r2SCAN gives tetragonal Ag2CuSbTe4 [I-42m, #121] a mean density of states in a window of roughly ±0.2 eV centred on EF of 0.352 states/eV per atom.
HSE06 gives orthorhombic LiGaSSe [I2_12_12_1, #24] (-3% biaxial strain in the (010) plane) an out-of-plane strain normal to (010) of 2.849 %.
GAM gives orthorhombic LiZr3 [Cmcm, #63] a V/N of 22.1 A^3/atom.
PBEsol+DMFT gives hexagonal TiCoGe [P-62m, #189] (+2.4% biaxial strain in the (0001) plane) a max. long-lived d moment (PM state) of 0.328 μB, a maximum short-time (τ = 0) d-shell moment of 1.616 μB and a mass enhancement m*/m of 1.460.
r2SCAN gives orthorhombic BaAl2O4 [Ama2, #40] (+2% biaxial strain in the (001) plane) an a of 8.984 Å, a b lattice parameter of 9.307 Å, a lattice constant c of 5.090 Å, a density ρ of 3.985 g/cm3, a mean nearest-neighbor separation of 1.910 Å and a minimum first-shell coordination distance d_min of O of 1.757 Å. Experiment gives unstrained BaAl2O4 (P63) a density of 3.99 g/cm³.
r2SCAN gives monoclinic SnSi3GeO9 [C2, #5] a static k value of 16.1.
GFN1-xTB (tight binding) gives monoclinic In5P2As3 [Cm, #8] (at 3 GPa) a V/N of 26.2 A^3/atom.
SCAN predicts that orthorhombic SrMgC4 [Cmmm, #65] has a hole conductivity effective mass (directional harmonic mean) of 1.358 mₑ.